Calculated properties

the reaction CH3CH(CH3)OH* → CH3C(CH3)OH* + H* on Rh(111) precovered with 3.0 PF3 per nm², 1.01 nm² cell | harmonic transition-state theory on optB88-vdW//rev-vdW-DF2 (remark: the same calculation in rev-vdW-DF2 missed its lab check on clean surfaces' barriers; may be too fast, as any rise to the separated fragments isn't counted) | log10 of the forward rate constant in s⁻¹ (200 °C): 4.5 | log10 of the forward rate constant in s⁻¹ (300 °C): 5.9 | log10 of the forward rate constant in s⁻¹ (400 °C): 6.9
reaction Ni(iPr-dad)2* → Ni(CH3CH(CH3)NCHCHNC(CH3)CH3)(iPr-dad)* + H* on Al/Ni-terminated NiAl(110) precovered with 7.3 CH3 per nm², 1.64 nm² cell, iPr-dad: 1,4-diisopropyl-1,4-diazabutadiene | harmonic transition-state theory on optB88-vdW//rev-vdW-DF2 (remark: the same calculation in rev-vdW-DF2 missed its lab check on clean surfaces' barriers; the barrier may be too high, as the path starts above the reactants' lowest state; may be too fast, as any rise to the separated fragments isn't counted) | log10 of the forward rate constant in s⁻¹ (200 °C): 0.1 | log10 of the forward rate constant in s⁻¹ (300 °C): 2.2 | log10 of the forward rate constant in s⁻¹ (400 °C): 3.7 | log10 of the reaction probability per collision from the gas (300 °C, if the layer doesn't block it): -7.6
N2H4* → 2 NH2* step on Ru(10-15) bearing an adlayer of 5.9 C2H5/nm², 1.35 nm² surface supercell | harmonic transition-state theory on RPBE//rev-vdW-DF2 (remark: the layer has a lower arrangement that the search missed; the layer rearranges into a higher form than its reference, and a lower one may exist; the search may have missed a lower arrangement of the layer; the reactant is unbound in this method, so this means little) | log10 of the forward rate constant in s⁻¹ (200 °C): 5.2 | log10 of the forward rate constant in s⁻¹ (300 °C): 6.5 | log10 of the forward rate constant in s⁻¹ (400 °C): 7.4
reaction Ru(CO)4* → Ru(CO)3* + CO* on Ru/Si-terminated CsCl-type RuSi(110) precovered with 4.1 I per nm², 0.97 nm² surface supercell | harmonic transition-state theory on rev-vdW-DF2 (remark: this method missed its lab check on clean surfaces' barriers; the saddle has no imaginary mode on a rigid slab; the saddle is mainly another motion than the bond's breaking; may be too fast, as any rise to the separated fragments isn't counted) | log10 of the forward rate constant in s⁻¹ (200 °C): 7.7 | log10 of the forward rate constant in s⁻¹ (300 °C): 8.5 | log10 of the forward rate constant in s⁻¹ (400 °C): 9.1 | log10 of the reaction probability per collision from the gas (300 °C, if the layer doesn't block it): 0.0
reaction AlH2(Cp)* → AlH(Cp)* + H* on Al-terminated D023-ZrAl3(110) | harmonic transition-state theory on RPBE//rev-vdW-DF2 | log10 of the forward rate constant in s⁻¹ (200 °C): 10.4 | log10 of the forward rate constant in s⁻¹ (300 °C): 11.0 | log10 of the forward rate constant in s⁻¹ (400 °C): 11.4 | log10 of the backward rate constant in s⁻¹ (300 °C, per site at unit coverages): 11.6 | log10 of the reaction probability per collision from the gas (300 °C): 0.0
surface reaction Ir(cyclo[C(CH2CH2)CHCHCHCH])_ads → Ir_ads + cyclo[C(CH2CH2)CHCHCHCH]_ads on Ir(100) | harmonic transition-state theory on rev-vdW-DF2 (remark: this method missed its lab check on barriers; an adsorbate's ring lies on the surface, and has nearly left its metal; the surface itself rearranges; the barrier may be far too high, as the path may not begin at the reactant's lowest pose; only an estimate, as no saddle converged) | log10 of the forward rate constant in s⁻¹ (200 °C): 4.9 | log10 of the forward rate constant in s⁻¹ (300 °C): 6.2 | log10 of the forward rate constant in s⁻¹ (400 °C): 7.1
reaction Cu(dmap)2* → Cu(CH3N(CH3)CH2CH(CH2)O)(dmap)* + H* on Al-terminated θ-CuAl2(001) precovered with 16.4 H per nm², 1.83 nm² cell, dmap: 1-dimethylamino-2-propoxide | harmonic transition-state theory on RPBE//rev-vdW-DF2 (remark: the surface itself rearranges; a bond is so stretched that an adsorbate may be little more than its pieces; the layer rearranges into a higher form than its reference, and a lower one may exist; an adsorbed state may be short-lived; it may split as it lands; the barrier may be far too high, as the path may not begin at the reactant's lowest pose; may include a further rebuilding of the surface; may be too fast, as any rise to the separated fragments isn't counted) | log10 of the forward rate constant in s⁻¹ (200 °C): -19.2 | log10 of the forward rate constant in s⁻¹ (300 °C): -13.4 | log10 of the forward rate constant in s⁻¹ (400 °C): -9.4
surface reaction MoO2Br2* + H* → MoO2Br* + HBr* on the Si-terminated Mo5Si3(110) surface | harmonic transition-state theory on optB88-vdW//rev-vdW-DF2 (remark: the same calculation in rev-vdW-DF2 missed its lab check on barriers; a much lower path may exist) | log10 of the forward rate constant in s⁻¹ (200 °C, per site at unit coverages): -6.2 | log10 of the forward rate constant in s⁻¹ (300 °C, per site at unit coverages): -2.5 | log10 of the forward rate constant in s⁻¹ (400 °C, per site at unit coverages): 0.1 | log10 of the backward rate constant in s⁻¹ (300 °C, per site at unit coverages): 6.1
Ti(C6H6)2* dissociation into Ti(C6H6)* and C6H6* on the Si/Ti-terminated Ti5Si3(0001) surface | harmonic transition-state theory on RPBE//rev-vdW-DF2 | log10 of the forward rate constant in s⁻¹ (200 °C): 5.4 | log10 of the forward rate constant in s⁻¹ (300 °C): 6.7 | log10 of the forward rate constant in s⁻¹ (400 °C): 7.7 | log10 of the reaction probability per collision from the gas (300 °C): -7.8
reaction MoH2(EtCp)2* → MoH2(cyclo[C(CHCH3)CHCHCHCH])(EtCp)* + H* on Mo(110) | harmonic transition-state theory on rev-vdW-DF2 (remark: this method missed its lab check on barriers; an adsorbate's ring lies on the surface, and has nearly left its metal; it probably has a faster way to split) | log10 of the forward rate constant in s⁻¹ (200 °C): 10.7 | log10 of the forward rate constant in s⁻¹ (300 °C): 11.0 | log10 of the forward rate constant in s⁻¹ (400 °C): 11.3 | log10 of the backward rate constant in s⁻¹ (300 °C, per site at unit coverages): 4.0
the reaction Al(CH3)2Cl* → Al(CH3)2* + Cl* on Al/Ru-terminated RuAl(110) | harmonic transition-state theory on r2SCAN+rVV10//rev-vdW-DF2 (remark: the same calculation in rev-vdW-DF2 missed its lab check on barriers; it probably has a faster way to split; no saddle, as the path falls straight to the products; the slab's lower magnetic state isn't used) | log10 of the forward rate constant in s⁻¹ (200 °C): 13.0 | log10 of the forward rate constant in s⁻¹ (300 °C): 13.1 | log10 of the forward rate constant in s⁻¹ (400 °C): 13.1 | log10 of the backward rate constant in s⁻¹ (300 °C, per site at unit coverages): 11.8 | log10 of the reaction probability per collision from the gas (300 °C): 0.0
TaI5* → TaI4* + I* step on Al-terminated Al3Ta(110) at a CH3 precoverage of 7.2 nm⁻², 1.4 nm² surface supercell | harmonic transition-state theory on rev-vdW-DF2 (remark: this method missed its lab check on clean surfaces' barriers; the layer has a lower arrangement that the search missed; the layer rearranges into a higher form than its reference, and a lower one may exist; only an estimate, as no saddle converged; may be too fast, as any rise to the separated fragments isn't counted) | log10 of the forward rate constant in s⁻¹ (200 °C): 10.5 | log10 of the forward rate constant in s⁻¹ (300 °C): 10.9 | log10 of the forward rate constant in s⁻¹ (400 °C): 11.2
step from cyclo[CCCH2CHCCHCH2CH]* and O* (initial state) to cyclo[CCCHCH2CHCCHCH]* and OH* (final state) on the Pt(111) facet | harmonic transition-state theory on RPBE//rev-vdW-DF2 | log10 of the forward rate constant in s⁻¹ (200 °C, per site at unit coverages): -1.4 | log10 of the forward rate constant in s⁻¹ (300 °C, per site at unit coverages): 1.2 | log10 of the forward rate constant in s⁻¹ (400 °C, per site at unit coverages): 3.0 | log10 of the backward rate constant in s⁻¹ (300 °C, per site at unit coverages): 1.5
the reaction Ni(CH2CHCH2)(Cp)* → Ni(Cp)* + CH2CHCH2* on Ni/Si-terminated NiSi(111) precovered with 2.6 H per nm², 1.16 nm² cell | harmonic transition-state theory on r2SCAN+rVV10//rev-vdW-DF2 (remark: the same calculation in rev-vdW-DF2 missed its lab check on clean surfaces' barriers; the layer rearranges into a higher form than its reference, and a lower one may exist; the barrier may be too high, as the path starts above the reactants' lowest state; may be too fast, as any rise to the separated fragments isn't counted) | log10 of the forward rate constant in s⁻¹ (200 °C): 4.8 | log10 of the forward rate constant in s⁻¹ (300 °C): 6.3 | log10 of the forward rate constant in s⁻¹ (400 °C): 7.4
reaction Al(C2H5)3* → Al(C2H5)2* + C2H5* on Al-terminated γ-TiAl(110) precovered with 17.5 F per nm², 1.37 nm² surface supercell | harmonic transition-state theory on rev-vdW-DF2 (remark: this method missed its lab check on clean surfaces' barriers; the surface itself rearranges; the layer has a lower arrangement that the search missed; the barrier may be too high, as the path starts above the reactants' lowest state; the search may have missed a lower arrangement of the layer; may include a further rebuilding of the surface; may be too fast, as any rise to the separated fragments isn't counted) | log10 of the forward rate constant in s⁻¹ (200 °C): 4.1 | log10 of the forward rate constant in s⁻¹ (300 °C): 5.5 | log10 of the forward rate constant in s⁻¹ (400 °C): 6.5
cyclo[C(CH3)CH2CH2CH2CH2]* splitting into cyclo[C(CH3)CH2CH2CH2CH]* and H* on Si-terminated HfSi(210) (lattice axes b < c < a) | harmonic transition-state theory on optB88-vdW//rev-vdW-DF2 (remark: the same calculation in rev-vdW-DF2 missed its lab check on barriers) | log10 of the forward rate constant in s⁻¹ (200 °C): 9.8 | log10 of the forward rate constant in s⁻¹ (300 °C): 10.5 | log10 of the forward rate constant in s⁻¹ (400 °C): 11.0 | log10 of the backward rate constant in s⁻¹ (300 °C, per site at unit coverages): 8.1
reaction Ti(N(CH3)2)3(Cp)* → Ti(CH3NCH2)(N(CH3)2)2(Cp)* + H* on Si-terminated C54-TiSi2(111) precovered with 8.8 Cl per nm², 1.82 nm² surface supercell | harmonic transition-state theory on RPBE//rev-vdW-DF2 (remark: the surface itself rearranges; the layer rearranges into a lower form than its reference; an adsorbed state may be short-lived; counts from the reactant's rearranged layer; may include a further rebuilding of the surface; only an estimate, as no saddle converged; may be too fast, as any rise to the separated fragments isn't counted; the reactant is unbound in this method, so this means little) | log10 of the forward rate constant in s⁻¹ (200 °C): 2.1 | log10 of the forward rate constant in s⁻¹ (300 °C): 3.8 | log10 of the forward rate constant in s⁻¹ (400 °C): 5.0
cyclopentadienyl detachment step on Hf–N-terminated HfN(100) (Hf(N(CH3)2)3(Cp)* → Hf(N(CH3)2)3* + (Cp)*) | harmonic transition-state theory on RPBE//rev-vdW-DF2 (remark: a much lower path may exist; only an estimate, as no saddle converged; the reactant is unbound in this method, so this means little) | log10 of the forward rate constant in s⁻¹ (200 °C): 5.7 | log10 of the forward rate constant in s⁻¹ (300 °C): 7.3 | log10 of the forward rate constant in s⁻¹ (400 °C): 8.4
reaction Pt(CH3)3(Cp)* → Pt(CH3)3* + (Cp)* on Si-terminated PtSi(011) (axes b < a < c) precovered with 3.8 CH3 per nm², 1.58 nm² surface supercell | harmonic transition-state theory on r2SCAN+rVV10//rev-vdW-DF2 (remark: the same calculation in rev-vdW-DF2 missed its lab check on clean surfaces' barriers; the barrier may be too high, as the path starts above the reactants' lowest state; the saddle has no imaginary mode on a rigid slab; may be too fast, as any rise to the separated fragments isn't counted; further bonds break past the saddle) | log10 of the forward rate constant in s⁻¹ (200 °C): -1.5 | log10 of the forward rate constant in s⁻¹ (300 °C): 1.1 | log10 of the forward rate constant in s⁻¹ (400 °C): 2.8 | log10 of the reaction probability per collision from the gas (300 °C, if the layer doesn't block it): -2.3
reaction Co(EtCp)2* → Co(EtCp)* + (EtCp)* on Co(0001) | harmonic transition-state theory on rev-vdW-DF2 (remark: this method missed its lab check on barriers; the path may rise further; only an estimate, as no saddle converged) | log10 of the forward rate constant in s⁻¹ (200 °C): -1.0 | log10 of the forward rate constant in s⁻¹ (300 °C): 1.4 | log10 of the forward rate constant in s⁻¹ (400 °C): 3.0 | log10 of the backward rate constant in s⁻¹ (300 °C, per site at unit coverages): -11.2 | log10 of the reaction probability per collision from the gas (300 °C): -2.2
the reaction H2* → 2 H* on Ni-terminated δ-Ni2Si(100) (axes b < a < c) precovered with 2.9 PF3 per nm², 1.05 nm² cell | harmonic transition-state theory on RPBE//rev-vdW-DF2 | log10 of the forward rate constant in s⁻¹ (200 °C): 9.4 | log10 of the forward rate constant in s⁻¹ (300 °C): 10.1 | log10 of the forward rate constant in s⁻¹ (400 °C): 10.6 | log10 of the backward rate constant in s⁻¹ (300 °C, per site at unit coverages): 8.7 | log10 of the reaction probability per collision from the gas (300 °C, if the layer doesn't block it): -2.8
elementary step Ni(C2H5)Cl* + * → Ni(C2H4)Cl* + H* on Ni(111) | harmonic transition-state theory on rev-vdW-DF2 (remark: this method missed its lab check on barriers) | log10 of the forward rate constant in s⁻¹ (200 °C): 7.5 | log10 of the forward rate constant in s⁻¹ (300 °C): 8.3 | log10 of the forward rate constant in s⁻¹ (400 °C): 8.9 | log10 of the backward rate constant in s⁻¹ (300 °C, per site at unit coverages): 4.5
transfer of one hydrogen atom from CH2* to the surface, leaving CH*, on RhAl(110) (Al/Rh-terminated, 5.9 preadsorbed Al(CH3)/nm²), 1.01 nm² surface supercell | harmonic transition-state theory on r2SCAN+rVV10//rev-vdW-DF2 (remark: the same calculation in rev-vdW-DF2 missed its lab check on clean surfaces' barriers; the surface itself rearranges; only an estimate, as no saddle converged) | log10 of the forward rate constant in s⁻¹ (200 °C): -3.8 | log10 of the forward rate constant in s⁻¹ (300 °C): -0.9 | log10 of the forward rate constant in s⁻¹ (400 °C): 1.2
the reaction Rh(CH2CHCH2)(CO)2* → Rh(CH2CHCH)(CO)2* + H* on Si-terminated MnP-type RhSi(011) (axes b < a < c) precovered with 12.6 H per nm², 1.58 nm² cell | harmonic transition-state theory on r2SCAN+rVV10//rev-vdW-DF2 (remark: the same calculation in rev-vdW-DF2 missed its lab check on clean surfaces' barriers; the layer rearranges into a higher form than its reference, and a lower one may exist; may be too fast, as any rise to the separated fragments isn't counted) | log10 of the forward rate constant in s⁻¹ (200 °C): -6.8 | log10 of the forward rate constant in s⁻¹ (300 °C): -3.2 | log10 of the forward rate constant in s⁻¹ (400 °C): -0.6 | log10 of the reaction probability per collision from the gas (300 °C, if the layer doesn't block it): -8.2